Within r²SCAN, K$_{2}$TiCl$_{6}$ (space group #87) is found to have a formation enthalpy of -2.08 eV atom⁻¹. When K2TiCl6 (Fm-3m) is measured, the formation enthalpy is -1747 kJ/mol. ZnInGaTe$_{4}$ (space group #82) was studied in r2SCAN+rVV10, where its formation enthalpy equals -0.46 eV atom⁻¹. Within r2SCAN+D4, Sb3O5F3 (space group P1) is found to have a formation enthalpy of -1.77 eV atom⁻¹. KTcO$_{3}$ (space group #221) was studied in r²SCAN, where its formation enthalpy equals -1.80 eV atom⁻¹.